DFT results

Compound	Space group	Case	Theory	Remark	Result
Al	Fm-3m	1/2⟨110⟩ edge dislocation, Burgers vector 1/2⟨110⟩, line along ⟨112⟩, glide plane (111), dipole array with cores 25 Å apart	PBEsol	not checked against measurements; the shear moduli aren't converged; includes a splitting whose width the cell sets	dislocation core energy per unit length (core radius r_c = b) 0.108 eV/Å
silicon	Fd-3m	Frank partial at the edge of a vacancy-type faulted loop, b = 1/3⟨111⟩, line direction ⟨110⟩, stacking fault on (111), lowest-energy core structure found, dislocation dipole array with core separation 16 Å	r2SCAN	not checked against measurements; a split core, whose energy depends on the cell	mean E_c of two unlike dislocation cores (core radius = 1b) 0.723 eV/Å; line energy (core, elastic and stacking fault parts, mean of two unlike cores) 1.000 eV/Å